Simulation summary

Q: What does PET-OMat-S (machine-learned potential) give for tetragonal ordered Pt3Ge0.5Si0.5 in P4/mmm (at 1.5 GPa)?
A: The volume is 15 Å³/atom.